Compound  Space group  Case  Method  Remark  Atomic p spin population ρ_p (PAW sphere) [electrons]
alpha-Al₂O₃  -  N(O)–Ca(Al) pair, charge +1, spin 1/2, about C1 symmetry, nucleus: O with 1 N at 1.42 Å and 2 Al at 1.87 to 2.07 Å, 1.42 Å from the atom with the most spin  DFT-HSE06  this charge is never the stable one  0.053
m-HfO₂  -  Si(Hf)–Sc(Hf) pair, charge 0, spin 1/2, about C1 symmetry, nucleus: O with 1 Si at 1.73 Å and 1 Hf at 2.21 Å, with the most spin  DFT-HSE06  a lower, rearranged state exists  0.442
HfSiO4  I41/amd  Mn on Hf's site, charge +2, spin 5/2, about Cs symmetry, nucleus: O with 1 Si at 1.63 Å and 2 Hf at 2.14 to 2.24 Å, 5.12 Å from the atom with the most spin, mean of 2 alike  DFT-HSE06  -  0.046
ZrHfO₄  Pc  W(Hf) center, polar orthorhombic phase, Hf and Zr in alternate (001) planes, charge -1, spin 3/2, about C1 symmetry, nucleus: O with 2 Zr at 2.11 to 2.24 Å, 1 W at 2.21 Å and 1 Hf at 2.24 Å, 2.21 Å from the atom with the most spin  DFT-HSE06  -  0.016